Calculated properties

crystal	functional	remark	reaction energy (each species adsorbed separately) [eV]
the reaction CCHCHCHC* → CHCHC* + CHC* on Ru(0001)	r²SCAN+rVV10//rev-vdW-DF2	not checked against measurements	0.53